Calculated properties

[r2SCAN+rVV10] C₂₀H₃₄N₄O₁₈U₂ (#2): exfoliation energy of the unrelaxed monolayer = 21.2 meV Å⁻², bulk layer spacing d = 6.20 Å, shortest interlayer contact = 2.20 Å
[r2SCAN+rVV10] InSb₂S₄F (#12): exfoliation energy of the unrelaxed monolayer = 42.7 meV Å⁻², bulk layer spacing d = 5.43 Å, shortest interlayer contact = 3.19 Å
[r2SCAN+rVV10] PdAlTe4 (C2/m): exfoliation energy of the unrelaxed monolayer = 44.0 meV Å⁻², bulk layer spacing d = 5.50 Å, shortest interlayer contact = 3.41 Å